Calculated properties

Au2SO4 (space group Fddd, #70) was studied in r2SCAN+D3(BJ), where its E_f equals -0.7 eV atom⁻¹.